Zn₇Au₆ (R3̄m)
functional: r²SCAN
mean Bader charge (Au): -0.42 e
mean Bader charge (Zn): 0.36 e

ZnGa4Al4 (I4/mmm)
functional: r²SCAN
mean Bader charge (Zn): -0.29 e
mean Bader charge (Ga): -0.43 e
mean Bader charge (Al): 0.50 e

Co₃Ti₂ (I4/mmm)
functional: r²SCAN
mean Bader charge (Ti): 1.33 e
mean Bader charge (Co): -0.89 e

AuCu₄Pd (F4̄3m)
functional: r²SCAN
mean Bader charge (Pd): -0.15 e
mean Bader charge (Cu): 0.12 e
mean Bader charge (Au): -0.33 e

Al₅Pd₄Ti (P4/mmm)
functional: r²SCAN
mean Bader charge (Ti): 0.79 e
mean Bader charge (Pd): -1.84 e
mean Bader charge (Al): 1.32 e

ScCuSe₂ (P2/m)
functional: r²SCAN
mean Bader charge (Cu): 0.42 e
mean Bader charge (Sc): 1.77 e
mean Bader charge (Se): -1.10 e

RhAgF₆ (Fm3̄m)
functional: r²SCAN
mean Bader charge (Ag): 1.09 e
mean Bader charge (Rh): 2.23 e
mean Bader charge (F): -0.55 e

Y2NiPt3In2 (P3m1)
functional: r²SCAN
mean Bader charge (Y): 1.79 e
mean Bader charge (Ni): -0.46 e
mean Bader charge (Pt): -1.35 e
mean Bader charge (In): 0.47 e

TlLi₂CsCl₆ (Cm)
functional: r2SCAN+rVV10
mean Bader charge (Cs): 0.88 e
mean Bader charge (Li): 0.91 e
mean Bader charge (Tl): 1.40 e
mean Bader charge (Cl): -0.68 e

Bi₂Pd₈Sc (Immm)
functional: r²SCAN
mean Bader charge (Sc): 1.68 e
mean Bader charge (Pd): -0.35 e
mean Bader charge (Bi): 0.57 e

TiRb₂Cl₄F₂ (C2/m)
functional: r2SCAN+rVV10
mean Bader charge (Rb): 0.89 e
mean Bader charge (Ti): 2.27 e
mean Bader charge (Cl): -0.66 e
mean Bader charge (F): -0.70 e

SiN2 (Pa-3)
functional: r²SCAN
mean Bader charge (Si): 3.16 e
mean Bader charge (N): -1.58 e